- PbSnS2 in Pmc21: vdW-DF-cx total energy with respect to the C2/m structure 5.14 meV atom⁻¹
- In₂GaAs₃ in #156, at the lattice parameters of In₂GaP₃: r²SCAN avg. NN distance rNN 2.470 Å, ⟨dNN⟩ (As site, 4-fold coordination) 2.497 Å
- Cr₂Mn₂O₇ in #43: PBE+U largest local magnetic moment (spin contribution) 4.100 μB
- EuAu₃ in #225: PBEsol Fermi velocity averaged over the Fermi surface 2.392 10⁵ m/s, largest local magnetic moment (spin contribution) 6.414 μB
- HfAgSi₂ in #129: PBEsol volume 16.2 Å³/atom
- ZrAgTeSe in #160, under 2 GPa: PET-OMAD-S (machine-learned potential) volume 22.2 Å³/atom
- Na₂Si₂O₅ in #123, +1% (100) biaxial strain: LDA theoretical Eg 1.72 eV
- L12 LuAl₃, -1% (001) biaxial strain: PBEsol near-Fermi-level density of states (DOS, window half-width ≈ 0.2 eV) 0.334 states/eV per atom, strain energy per atom 1.946 meV atom⁻¹, average of the two in-plane principal stresses (tension taken as positive) -1.873 GPa
- PdIn in #221: PBE volume 18.1 Å³/atom
- γ-Nb₄N₃ in #139, +1% (001) biaxial strain: LDA near-Fermi-level density of states (DOS, window half-width ≈ 0.2 eV) 0.412 states/eV per atom
- SnHfSi₂O₈ in #156: PBE0@PBE theoretical Eg^dir 5.567 eV
- TiHf₂SiO₈ in #6: r²SCAN heat of formation -3.41 eV per atom